Computed values

compound  space group  system  theory  result
C4Hf4Zr  I4/m, tetragonal  (001) face  DFT-r2SCAN  specific surface energy 1.86 J m-2
As3Ti5  Pnma, orthorhombic  (011) face  DFT-r2SCAN  specific surface energy 1.34 J m-2
TmWC2  Pnma  (101) surface  DFT-r2SCAN  specific surface energy 2.15 J m-2
Cd4Mg8S15TeZn4  Cm, monoclinic  -  r²SCANh  E_f -1.26 eV per atom
L12 AgCu3  Pm-3m, cubic  F_i  DFT-r2SCAN  single-atom fluorine binding energy in the host 1.56 eV; ΔV_rel(F_i) 13.0 Å3; total magnetic moment of the cell with one extra F atom relative to the pristine cell 0.00 μ_B
ordered AlSb0.5As0.5  I-42d, tetragonal  -  r²SCAN+rVV10  E_f -0.40 eV per atom
HgLa3O2  Immm, orthorhombic  (001) face  DFT-r2SCAN  specific surface energy 0.83 J m-2
Au3SnP7  P21/m  -  DFT-r2SCAN  E_f -0.14 eV per atom
perovskite lanthanum lutetium oxide  -  -  DFT-r2SCAN  clamped-ion permittivity ε∞ computed with the r2SCAN functional 4.37
β-NaFeO2-type zinc germanium nitride  -  O_i  the study of a defect (r²SCAN, against HSE06's band edges)  defect formation energy at mid-gap under the most favorable growth conditions 4.94 eV; formation energy of the interstitial with the Fermi level at midgap, referenced to the pure element 1.67 eV
Ni3Ta4  P6/mmm, hexagonal  (10-12) face, treated as non-magnetic  DFT-r2SCAN  specific surface energy 2.64 J m-2
MgN2Ti  I41/amd, tetragonal  -  DFT-r2SCAN  volumetric mass density 4.29 g/cc; energy relative to competing phases 38 meV atom⁻¹; atomization energy per atom 5.52 eV per atom
Ba7O36RhTi20  P1, triclinic  -  r²SCAN+U  net magnetic moment μ 0.05 μB per atom
KLuZnTe3  Cmcm  (010) surface  r²SCAN+rVV10  ionization energy 3.35 eV
BS2Tl  R-3m, rhombohedral  -  r²SCAN+rVV10  modulus of elasticity in shear 14 GPa; Young's modulus (Y) 37 GPa
Ti2NbC2  R-3m  -  DFT-r2SCAN  mean atomic volume 12.4 Å3/atom